DFT results

ordered NiTe0.5S1.5 in P-3m1; r2SCAN+rVV10; ΔHf -0.3 eV atom⁻¹
MgTe2Zr in P63/mmc; r2SCAN+rVV10; ΔHf -0.9 eV atom⁻¹
Al2Cu2LaO10Sr3 in P21; r2SCAN meta-GGA; ΔHf -2.7 eV atom⁻¹
BaAu2SnS4 in I222; r2SCAN+rVV10; ΔHf -0.9 eV atom⁻¹
CdIn2S4 in P-42m; r2SCAN meta-GGA; ΔHf -0.8 eV atom⁻¹
GeS2 in I-42d; HSE06 hybrid DFT; ΔHf -0.4 eV atom⁻¹ [expt.: GeS2 (phase not stated): formation enthalpy = -125.4 kJ/mol (298 K)]
Cs3PO4 in Pnma; r2SCAN meta-GGA; ΔHf -2.3 eV atom⁻¹ [expt.: formation enthalpy = -1909 kJ/mol, or -2.473 eV/atom (298 K)]
B14IMg6NO25 in F23, without spin polarization; r2SCAN+U; ΔHf -2.7 eV atom⁻¹
CuHfS3Tl in Pnma; r2SCAN meta-GGA; ΔHf -1.1 eV atom⁻¹
Ag2BaP4 in Fddd; r2SCAN+rVV10; ΔHf -0.5 eV atom⁻¹
Cu2LiO3 in Immm; r2SCAN+U+rVV10; ΔHf -1.1 eV atom⁻¹
ScZr2N3 in P-3m1; r2SCAN meta-GGA; ΔHf -2.0 eV atom⁻¹
Cu2GeO3 in P-1; r2SCAN meta-GGA; ΔHf -1.0 eV atom⁻¹
ErNbRu2 in Fm-3m; r2SCAN meta-GGA; ΔHf -0.4 eV atom⁻¹
CaF18NOP3 in P3; r2SCAN+rVV10; ΔHf -2.7 eV atom⁻¹
CsRb2TaTe4 in Pnma; r2SCAN+rVV10; ΔHf -1.0 eV atom⁻¹
SeSi in Cmc21; r2SCAN+D4; ΔHf -0.3 eV atom⁻¹
CdInSbTe2Zn in Cc; r2SCAN+rVV10; ΔHf -0.4 eV atom⁻¹
Ti7MoN8 in R3m; r2SCAN meta-GGA; ΔHf -1.7 eV atom⁻¹
CMoTc6 in P21; r2SCAN meta-GGA; ΔHf 0.0 eV atom⁻¹
NiPd3Cu3H3 in I4mm; r2SCAN+rVV10; ΔHf 0.0 eV atom⁻¹
Al2BiLaO6 in R3; r2SCAN meta-GGA; ΔHf -2.9 eV atom⁻¹
Hf3Ni3Bi3Sb in R3c; r2SCAN+rVV10; ΔHf -0.4 eV atom⁻¹
CuCd2GaSe4 in I-42m; r2SCAN meta-GGA; ΔHf -0.6 eV atom⁻¹